amorphous In-Ga-Zn oxide (In:Ga:Zn = 4:1:1), In atom (neighbours O at 2.16, 2.18, 2.32, 2.33 and 2.38 Å; H at 1.75 Å; nearest metal In at 3.20 Å; 1.75 Å from the defect) at interstitial H (charge -1; as H on metal; nearest metals In at 1.7 Å, In at 2.1 Å, In at 3.1 Å, Ga at 3.2 Å and Ga at 3.4 Å); DFT (r2SCAN) (remark: not checked against measurements; a learned potential made the glass; usually not the lowest form at this charge; without the cell's charged background, about 0.2 eV higher per unit of positive charge; with the core hole its sign may differ); initial-state In 1s binding-energy shift (relative to its element's mean in the defect-free film) 0.27 eV; initial-state In 1s binding-energy shift (relative to the same atom without the defect) -0.30 eV
amorphous multicomponent oxide with In, Ga and Zn cations in a mole ratio of 10:1:1, In atom (bonded to 5 O; 3.51 Å from the defect) (the lower in shift of 2 such) at interstitial H (charge +1; as a hydroxyl; nearest metals In at 2.5 Å, In at 2.7 Å, Zn at 2.7 Å, In at 2.9 Å and In at 3.1 Å); DFT (r2SCAN) (remark: not checked against measurements; a learned potential made the glass; without the cell's charged background, about 0.2 eV higher per unit of positive charge; with the core hole its sign may differ); initial-state In 1s binding-energy shift (relative to its element's mean in the defect-free film) -0.07 eV; initial-state In 1s binding-energy shift (relative to the same atom without the defect) 0.11 eV